DFT results

LAO (Imma, No. 74) was studied in vdW-DF3-opt1 (remark: without LO-TO splitting), where its top optical phonon equals 758 cm⁻¹.
YCuAs (P63/mmc) was studied in r2SCAN+rVV10, where its volume equals 18.7 Å³ per atom.